DFT results

Y4Te3SeS3 (space group C2) by r2SCAN (remark: doubtful: the cell and its end members may not have kept one structure) -> alloy formation enthalpy from the C2/m parent compounds Y4Te3S4 and Y4Te3Se4 3.497 meV per atom